{"formula": "reaction Rh(C2H4)2(acac)* → Rh(C2H4)(acac)* + C2H4* on Rh(211) precovered with 7.3 CO per nm²", "case": "1.78 nm² cell, acac: acetylacetonate", "xc": "harmonic transition-state theory on rev-vdW-DF2", "remark": "this method missed its lab check on clean surfaces' barriers; the barrier may be far too high, as the path may not begin at the reactant's lowest pose; a lower path may have been missed; DFT didn't follow the whole path; may be too fast, as any rise to the separated fragments isn't counted", "log10 of the forward rate constant in s⁻¹ (200 °C)": -0.1, "log10 of the forward rate constant in s⁻¹ (300 °C)": 2.0, "log10 of the forward rate constant in s⁻¹ (400 °C)": 3.5, "log10 of the reaction probability per collision from the gas (300 °C, if the layer doesn't block it)": -3.5}
{"formula": "the reaction Ru(cymene)(chd)* → Ru(cyclo[C(CH(CH2)(CH3))CHCHC(CH3)CHCH])(chd)* + H* on Ru(10-15) precovered with 5.9 NH per nm²", "case": "1.69 nm² cell, chd: 1,3-cyclohexadiene, cymene: p-cymene", "xc": "harmonic transition-state theory on rev-vdW-DF2", "remark": "this method missed its lab check on clean surfaces' barriers; the layer rearranges into a higher form than its reference, and a lower one may exist; an adsorbate's ring lies on the surface, and has nearly left its metal; an adsorbed state may be short-lived; the search may have missed a lower arrangement of the layer; a lower path, on which other bonds change too, may exist; may be too fast, as any rise to the separated fragments isn't counted", "log10 of the forward rate constant in s⁻¹ (200 °C)": 3.6, "log10 of the forward rate constant in s⁻¹ (300 °C)": 5.1, "log10 of the forward rate constant in s⁻¹ (400 °C)": 6.2}
{"formula": "the reaction Al(CH3CH(CH2)CH3)Br* → AlBr* + CH3CH(CH2)CH3* on Al-terminated D023-ZrAl3(110)", "xc": "harmonic transition-state theory on RPBE//rev-vdW-DF2", "log10 of the forward rate constant in s⁻¹ (200 °C)": 7.1, "log10 of the forward rate constant in s⁻¹ (300 °C)": 8.0, "log10 of the forward rate constant in s⁻¹ (400 °C)": 8.6, "log10 of the backward rate constant in s⁻¹ (300 °C, per site at unit coverages)": 10.4}
{"formula": "loss of one F atom from adsorbed MoF5 to the Mo(110) surface, leaving MoF4* and F*, at a C2H5 precoverage of 3.6 per nm²", "case": "1.12 nm² surface supercell", "xc": "harmonic transition-state theory on RPBE//rev-vdW-DF2", "remark": "it may split as it lands; may be too fast, as any rise to the separated fragments isn't counted", "log10 of the forward rate constant in s⁻¹ (200 °C)": 8.1, "log10 of the forward rate constant in s⁻¹ (300 °C)": 8.9, "log10 of the forward rate constant in s⁻¹ (400 °C)": 9.5}
{"formula": "the reaction Ir(MeCp)(chd)* → Ir(cyclo[C(CH2)CHCHCHCH])(chd)* + H* on Ir(211) precovered with 7.7 CO per nm²", "case": "1.82 nm² cell, chd: 1,3-cyclohexadiene", "xc": "harmonic transition-state theory on optB88-vdW//rev-vdW-DF2", "remark": "the same calculation in rev-vdW-DF2 missed its lab check on clean surfaces' barriers; an adsorbate's ring lies on the surface, and has nearly left its metal; may be too fast, as any rise to the separated fragments isn't counted", "log10 of the forward rate constant in s⁻¹ (200 °C)": 7.3, "log10 of the forward rate constant in s⁻¹ (300 °C)": 8.2, "log10 of the forward rate constant in s⁻¹ (400 °C)": 8.9}
{"formula": "the reaction Ti(CH3CH(CH3)O)4* → Ti(CH3CH(CH3)O)3* + CH3CH(CH3)O* on Si-terminated C54-TiSi2(111)", "xc": "harmonic transition-state theory on RPBE//rev-vdW-DF2", "remark": "the reactant is unbound in this method, so this means little", "log10 of the forward rate constant in s⁻¹ (200 °C)": -0.9, "log10 of the forward rate constant in s⁻¹ (300 °C)": 1.5, "log10 of the forward rate constant in s⁻¹ (400 °C)": 3.1}
{"formula": "dissociation of Ru(CO)5* into Ru(CO)4* and CO* on the Al-terminated RuAl(100) slab precovered by C2H5 at 5.0 per nm²", "case": "1.61 nm² surface supercell", "xc": "harmonic transition-state theory on r2SCAN+rVV10//rev-vdW-DF2", "remark": "the same calculation in rev-vdW-DF2 missed its lab check on clean surfaces' barriers; may be too fast, as any rise to the separated fragments isn't counted", "log10 of the forward rate constant in s⁻¹ (200 °C)": 0.4, "log10 of the forward rate constant in s⁻¹ (300 °C)": 2.6, "log10 of the forward rate constant in s⁻¹ (400 °C)": 4.2, "log10 of the reaction probability per collision from the gas (300 °C, if the layer doesn't block it)": -9.7}